the gas-phase dissociative ionization e⁻ + SnF3(NH2) → SnF2(NH2)⁺ + F + 2 e⁻ by r²SCAN-D4//ωB97X-D3(BJ) (remark: not checked against measurements; a structure keeps a stray imaginary mode) → thermochemical threshold energy at 0 K 13.46 eV
bare anatase TiO2(101) after chlorine-for-oxygen substitution (3.4 O nm⁻² replaced, Cl:O exchange ratio 2:1), reaction O(surface) + 2 HCl(g) → 2 Cl(surface) + H2O(g), in-plane supercell area: 1.16 nm2 by RPBE//r²SCAN+rVV10 (remark: not checked against measurements) → mean reaction energy (from zero up to this coverage) -0.18 eV, mean reaction energy (from 2.6 per nm² up to this coverage) 0.31 eV
h-BN-like Ga0.75Sc0.25N with 16.7% Gd substitution on the cation sublattice, layers constrained to be planar, 0 GPa, Ga28Sc12Gd8N48 quasirandom supercell, single configuration by LDA (remark: not checked against measurements) → energy relative to the wurtzite phase 159.3 meV per formula unit
gaseous As(OH), name: hydroxoarsenic by CCSD(T)//ωB97X-D3(BJ) (remark: not checked against measurements) → vertical ionization energy 8.55 eV, adiabatic ionization energy 8.42 eV, vertical electron affinity 0.67 eV, adiabatic electron affinity 0.79 eV, anion vertical detachment energy 0.86 eV
second intermediate in the aqueous cleavage of the Si-F bond of Si(OSiH3)(OH)2-F (a cluster model of fluorinated SiO2) by water, 3 further explicit waters, in pure water, associative path; at this point: adduct by B3LYP-D4/C-PCM → Si-F distance (bond to the leaving group) 1.746 Å
gas-phase dissociative ionization e⁻ + Y(OMe)3 → Y(OMe)2⁺ + OCH3 + 2 e⁻ by B2GP-PLYP-D3(BJ)//ωB97X-D3(BJ) (remark: not checked against measurements) → thermochemical threshold energy at 0 K 10.18 eV
Cu_W defect 4.6 Å below the W(100) surface by rev-vdW-DF2 → height of Cu above the clean surface's top atoms -4.67 Å, displacement of Cu from the lattice site 0.03 Å, distance from Cu to the nearest W 2.73 Å, Bader charge of Cu -0.23 e, largest displacement of a host atom 0.08 Å
gas-phase formation of AlH(CH3)Cl and CH3SiH2SiH3 from Al(CH3)2Cl and Si2H6 via ligand exchange by ωB97X-D3(BJ) → reaction entropy at 298 K and 1 bar 10.8 J/(mol K), zero-point contribution to the reaction enthalpy 1.3 kJ/mol
ZrCo3B2 in R-3m, #166, relaxed using the r2SCAN functional by LAK → product ρλ of resistivity and mean free path (constant mean free path, along a) 32.3 ×10⁻¹⁶ Ω m², product ρλ of resistivity and mean free path (constant mean free path, along c) 9.02 ×10⁻¹⁶ Ω m², product ρλ of resistivity and mean free path (constant mean free path, from the conductivity's mean over directions) 17.4 ×10⁻¹⁶ Ω m²
monoclinic HfO2 in P21/c, interstitial Mo, net spin 2 μB at charge +2 and 1 μB at charge +1, in a metastable form at charge +1 by HISS (remark: this method missed its lab check) → transition level above valence band (+2/+1) 4.31 eV, transition level below conduction band (+2/+1) 2.26 eV
bare Mo(110), ordered monolayer of the sulfonic acid C18H38O3S (R-SO3H → RSO3* + ½ H2, R = octadecyl) by rev-vdW-DF2 (remark: not checked against measurements; a small difference, which magnifies errors) → reaction energy per added molecule (on going from 3.58 to 4.09 per nm², negative if favourable) -3.8 eV, reaction energy per added molecule (on going from 4.09 to 4.77 per nm², negative if favourable) -4.4 eV
BMe3 adsorbed on bare Ir(111), coverage 0.98 per nm², reacted: split into BC2H6 (on Ir) and CH3 (on Ir), 1 B-C bond opened by vdW-DF2 (remark: the same calculation in r2SCAN+rVV10 missed its lab check; other products may be lower) → reactive adsorption energy from the gas (negative if exothermic) -0.32 eV
gas-phase dissociative electron attachment e⁻ + NHEt → CH2=NH + CH3⁻, parent molecule: ethylaminyl radical by ωB97M-V//ωB97X-D3(BJ) (remark: not checked against measurements) → thermochemical threshold energy at 0 K 0.85 eV
the reaction H2* → 2 H* on Ru(0001) precovered with 3.9 C2H5 per nm², 1.02 nm² cell by r²SCAN+rVV10//rev-vdW-DF2 (remark: not checked against measurements; an adsorbed state may be short-lived) → reaction energy (each species adsorbed separately) -0.53 eV
CH3NC(CH3)NCH2 on Al/Co-terminated CoAl(110) by RPBE//rev-vdW-DF2 (remark: the same calculation in rev-vdW-DF2 missed its lab check on binding energies) → harmonic free energy of adsorption at 10 Pa (200 °C) 0.39 eV, harmonic free energy of adsorption at 10 Pa (300 °C) 0.72 eV, harmonic free energy of adsorption at 10 Pa (400 °C) 1.05 eV
zinc blende carborundum, Si-site Y, charge state -1 by PBEsol (remark: from a small supercell, whose images affect the defect strongly) → distance from Y to C (the 4 nearest C) 2.19 Å, stretching force constant between Y and C (the 4 nearest C) 12.5 eV/Å²
gallium(III) antimonide-I, C at an interstitial site by r²SCAN+rVV10 (remark: the spin is unsure; a lower state may be missing) → unpaired electrons (charge +1) 1, unpaired electrons (charge 0) 0.0, unpaired electrons (charge -1) 1, local moment on the C atom (charge +1, in its PAW sphere) 0.40 μB, local moment on the C atom (charge -1, in its PAW sphere) 0.10 μB
gaseous BEtCl, name: chloro(ethyl)boron by ωB97X-D3(BJ) → zero-point energy 1.877 eV
the reaction N2* → 2 N* on Si-terminated NiSi2(111) by harmonic transition-state theory on r²SCAN+rVV10//rev-vdW-DF2 (remark: the same calculation in rev-vdW-DF2 missed its lab check on barriers; the surface itself rearranges; a much lower path may exist) → log10 of the forward rate constant in s⁻¹ (200 °C) -24.1, log10 of the forward rate constant in s⁻¹ (300 °C) -18.3, log10 of the forward rate constant in s⁻¹ (400 °C) -14.2, log10 of the backward rate constant in s⁻¹ (300 °C, per site at unit coverages) -0.6, log10 of the reaction probability per collision from the gas (300 °C) -30.7
gas-phase ion-pair formation e⁻ + HBr → Br⁻ + H⁺ + e⁻ by B2GP-PLYP-D3(BJ)//ωB97X-D3(BJ) (remark: not checked against measurements) → thermochemical threshold energy at 0 K 13.90 eV
gas-phase dissociative ionization e⁻ + AlH2(nBu) → AlH(nBu) + H⁺ + 2 e⁻ by PBE0-D3(BJ)//ωB97X-D3(BJ) (remark: not checked against measurements) → thermochemical threshold energy at 0 K 17.04 eV
an isolated pair of neutral Nb and Bi atoms, lowest electronic state found, spin-unrestricted by scalar-relativistic r²SCAN → net number of unpaired spins (1 Å apart) 0.00, net number of unpaired spins (1.1 Å apart) 0.00, net number of unpaired spins (1.2 Å apart) 0.00, net number of unpaired spins (1.3 Å apart) 2, net number of unpaired spins (1.4 Å apart) 2, net number of unpaired spins (1.5 Å apart) 4
gaseous NiH(acac), name: (acetylacetonato)hydridonickel by binary-encounter-Bethe (BEB) theory on Hartree-Fock orbitals with an ωB97M-V threshold (remark: not checked against measurements; its ionization threshold is unsure; Hartree-Fock's electronic state may differ from DFT's) → total electron-impact ionization cross section at 70 eV 15.8 Å², total electron-impact ionization cross section at 100 eV 16.0 Å², total electron-impact ionization cross section at 200 eV 13.6 Å², total electron-impact ionization cross section at 500 eV 8.55 Å², total electron-impact ionization cross section at 1000 eV 5.36 Å²
β-Si3N4(0001) surface terminated with 6.0 OH nm⁻² and 6.0 NH nm⁻², reaction N-H* + Hf(OiPr)4 → N-Hf(OiPr)3* + iPrOH (Hf(OiPr)4 = tetraisopropoxohafnium), 1.50 nm² periodic slab model by rev-vdW-DF2//r²SCAN+rVV10 (remark: not checked against measurements; the slab has a lower form) → reaction energy (from the separated reactants to the adsorbed products) -0.64 eV, reaction energy (from the separated reactants to the separated products) -0.22 eV, reaction energy (from the separated reactants to the separated products, with the surface annealed) -0.38 eV, desorption energy of the gaseous product 0.43 eV
gaseous AlH(nBu), name: butylhydridoaluminium by r²SCAN-D4//ωB97X-D3(BJ) → adiabatic ionization energy 6.04 eV
electron-impact dissociative attachment of AlH2(OH2) gas forming AlH(OH2) and H⁻ by ωB97M-V//ωB97X-D3(BJ) (remark: not checked against measurements; a structure keeps a stray imaginary mode) → thermochemical threshold energy at 0 K 1.38 eV
neutral H atom interacting with a neutral Ti atom in vacuum, lowest electronic state obtained, classical binary collision, repulsive part of the potential only, energy in the centre-of-mass frame by scalar-relativistic CCSD(T) (remark: not checked against measurements; less sure, as one determinant describes the pair poorly) → momentum-transfer cross section (at 100 eV) 0.797 Å², momentum-transfer cross section (at 300 eV) 0.355 Å², momentum-transfer cross section (at 1000 eV) 0.110 Å², momentum-transfer cross section (at 3000 eV) 0.0296 Å²
hydroxylated h-La2O3(0001) (rearranged, surface OH) after OH → Br substitution at 5.0 nm⁻², removal of one surface atom as LaBr3(g), in-plane supercell area: 1.20 nm2 by RPBE//r²SCAN+rVV10 (remark: not checked against measurements; a rebuilt layer, which a real surface needn't reach; an upper bound) → removal energy (at the easiest site found, with any ligands taken from the surface) 2.81 eV
aqueous Si–O cleavage intermediate of Si(OH)3-OSi(OH)F2 (cluster model for SiO2) with HF2⁻ as the attacking species, 3 further explicit waters, etchant at 1 mol/L, associative path; at this point: adduct by B3LYP-D4/C-PCM → Si-O distance (bond to the leaving group) 1.735 Å, Si-F distance (new bond) 1.749 Å, angle between the new bond and the bond to the leaving group 178 degrees
gas-phase dissociation B(OMe)⁺ → B⁺ + OCH3 by ωB97M-V//ωB97X-D3(BJ) (remark: not checked against measurements) → dissociation energy at 0 K 5.50 eV
pristine (0001) face of the α polymorph of Al2O3, ordered monolayer of the phosphonic acid C11H25O3P (R-PO(OH)2 → RPO3H* + H*, R = undecyl, H* on a surface anion) by rev-vdW-DF2 (remark: this kind of calculation missed its lab check; at one density or more, protons moved, so the layer isn't quite the equation's product; at one density or more, includes a rearrangement of the surface) → packing density with the lowest energy per molecule (out of 2.56, 3.41 and 5.11) 2.56 molecules/nm²
the gas-phase dissociative ionization e⁻ + AlH(nBu) → Al(nBu)⁺ + H + 2 e⁻ by ωB97M-V//ωB97X-D3(BJ) (remark: not checked against measurements) → thermochemical threshold energy at 0 K 9.07 eV